1. gas-phase reaction Fe(mmp)3 → Fe(mmp)2 + mmp, mmp: 1-methoxy-2-methyl-2-propoxo: ωB97M(2)//PBE0-D3(BJ) (remark: not checked against measurements) bond dissociation enthalpy at 298 K 267.9 kJ/mol
2. gaseous NiCp2: ωB97M(2)//PBE0-D3(BJ) energy of the broken-symmetry singlet relative to the triplet 24.5 kJ/mol
3. interstitial H near the interface of amorphous Al2O3 on amorphous InGa3Zn2O8, 4.1 Å into the amorphous Al2O3 from interface 2, bonded to 1 O at charge +1, bonded to 2 Al at charge -1, Fermi level at the VBM of amorphous InGa3Zn2O8, against H2 molecules: HSE06 (remark: one site in one model; its depth differs with its charge; not checked against measurements) formation energy (charge -1) 4.37 eV
4. free pair of neutral titanium and technetium atoms, lowest electronic state found, relative to the separate atoms: scalar-relativistic PBE0 (remark: not checked against measurements) interaction energy (0.25 Å apart) 9781.0 eV, interaction energy (0.3 Å apart) 6517.9 eV, interaction energy (0.35 Å apart) 4366.1 eV, interaction energy (0.4 Å apart) 3032.9 eV, interaction energy (0.45 Å apart) 2180.1 eV, interaction energy (0.5 Å apart) 1602.0 eV
5. α-Al2O3, pair made of Ge replacing Al and an Al-site vacancy, charge +1, spin 3/2, about C3 symmetry, nucleus: Al with 6 O at 1.84 to 1.99 Å, 1.87 Å from the atom with the most spin, mean of 3 alike: PBEsol on HSE06 geometries (remark: a state with opposed spins is lower; the ground state is unsure; the isotropic part lacks core polarization) isotropic ²⁷Al hyperfine coupling a -5.83 MHz, axial ²⁷Al hyperfine coupling b (A∥ = a + 2b) 0.33 MHz
6. zinc-blende GeSi (F-43m), interstitial Fe: r2SCAN with HSE06 band edges (remark: a lower state may be missing; less sure for a partly filled d or f shell) transition level above valence band (+1/0) 0.33 eV, transition level below conduction band (+1/0) 0.76 eV
7. NiAl (Pm-3m), O trapped at a vacancy of Ni, O next to 4 Al and 1 Ni: r2SCAN shortest O-Al distance 1.97 Å, shortest O-Ni distance 1.98 Å, distance of O from the nearest ideal Ni site (a vacated one) 1.18 Å
8. Rh(111) with an adatom, reaction Rh* + HCOOH(g) → Rh(HCOO)* + 0.5 H2(g) at the added Rh atom (originally bonded to 3 Rh), 1.55 nm² cell: rev-vdW-DF2//r2SCAN+rVV10 (remark: not checked against measurements; its electronic state is in doubt; r2SCAN+rVV10's magnetism here may be an artefact) reaction energy of the ligand's uptake -1.24 eV
9. reaction Ru(C6H6)(chd)* → Ru(chd)* + C6H6* on Ru(0001) precovered with 7.5 O per nm², 1.59 nm² cell, chd: 1,3-cyclohexadiene: harmonic transition-state theory on optB88-vdW//rev-vdW-DF2 (remark: the same calculation in rev-vdW-DF2 missed its lab check on clean surfaces' barriers; any barrier to entering the layer is left out; DFT didn't follow the whole path; the saddle is mainly another motion than the bond's breaking; may be too fast, as any rise to the separated fragments isn't counted) log10 of the reaction probability per collision from the gas (300 °C, if the layer doesn't block it) -2.8
10. BN (F-43m), O on N's site next to a vacancy of B, in its lowest form at each charge: DD-r2SCAN (remark: not checked against measurements) transition level above valence band (-1/-2) 3.26 eV, pressure coefficient of the transition level's height above the valence band (-1/-2) 6 meV/GPa, pressure coefficient of the transition level's depth below the conduction band (-1/-2) -2 meV/GPa
11. the reaction Al(CH3CH(CH2)CH3)(EtCp)* → Al(CH3CH(CH2)CH3)* + (EtCp)* on Al/Ir-terminated IrAl(110): rev-vdW-DF2 (remark: this method puts whole depositions too far uphill) reaction energy (each species adsorbed separately) -0.01 eV
12. gaseous SOF3, name: trifluorooxosulfur: PBE0-D3(BJ)//ωB97X-D3(BJ) (remark: this method's mean absolute error is over its lab check's limit) adiabatic electron affinity 4.11 eV
13. tetragonal P4mm PbTiO3(001) ferroelectric capacitor with Pt(001) electrodes under short-circuit boundary conditions, 16 cation planes thick, ending in TiO2 below and PbO above, fcc Pt strained to fit the film, abrupt single-domain model, polarized away from the top interface, planes counted from the interface that the polarization points away from: r2SCAN+rVV10 (remark: not checked against measurements) out-of-plane polar cation-anion offset in cation plane 13 0.34 Å, out-of-plane polar cation-anion offset in cation plane 14 0.27 Å, out-of-plane polar cation-anion offset in cation plane 15 0.31 Å, out-of-plane polar cation-anion offset in cation plane 16 0.33 Å
14. native oxide of Co metal (wurtzite CoO(0001) model, 5.7 bridging OH groups per nm²), reaction O-H* + Hf(NMe2)4 → O-Hf(NMe2)3* + HNMe2 (Hf(NMe2)4 = tetrakis(dimethylamido)hafnium) at a full inhibitor layer of acetylacetone (enol) (bound by Hacac + OH* → C5H7O2* + H2O; 2.8 per nm²), 1.40 nm² cell, gas at 10 Pa: transition-state theory on HSE06-D3(BJ)//r2SCAN+rVV10 (remark: not checked against measurements; from a constrained structure, not a true saddle; the true top may be higher; with estimated vibrations) log10 of the net rate per site in s⁻¹, ignoring competing reactions (150 °C) -18.8, log10 of the net rate per site in s⁻¹, ignoring competing reactions (250 °C) -16.3, log10 of the net rate per site in s⁻¹, ignoring competing reactions (350 °C) -14.5
15. Sc substituting for Ga paired with O substituting for N at the 180° domain wall on (10-10) in wurtzite GaN, the zigzag inversion boundary IDB*, charge +1, defect at (0.333, 0.667, 0) and (0.333, 0.667, -0.5) of the non-polar parent's cell, one defect per 99 Å² of wall, wall moving held flat: r2SCAN+rVV10 (remark: not checked against measurements; uncorrected for its images' field, which can attract the wall) barrier for the wall to step through the defect (easier direction) 3.294 eV, barrier for the wall to step through the defect (harder direction) 3.370 eV, highest overall climb for the wall to pass the defect (easier direction) 3.491 eV, highest overall climb for the wall to pass the defect (harder direction) 3.746 eV
16. β-Si3N4(0001), surface coverage 6.0 NH2 nm⁻² and 6.0 NH nm⁻², reaction N-H* + N-Si(SiCl3)Cl2* → (N)2Si(SiCl3)Cl* + HCl (later ligand exchange; following N-H* + Si2Cl6 → N-Si(SiCl3)Cl2* + HCl; the grafted Si is bonded to one NH of the surface; SiCl3 = trichlorosilyl), 1.50 nm² cell: transition-state theory on ωB97M-V//r2SCAN+rVV10 (remark: r2SCAN+rVV10 missed its lab check on barriers; may be largely strain; the products lie above the transition state; the saddle may be that of another motion) log10 of the rate constant of crossing the barrier in s⁻¹ (100 °C) -5.4, log10 of the rate constant of crossing the barrier in s⁻¹ (200 °C) -1.2, log10 of the rate constant of crossing the barrier in s⁻¹ (300 °C) 1.5, log10 of the rate constant of crossing the barrier in s⁻¹ (400 °C) 3.4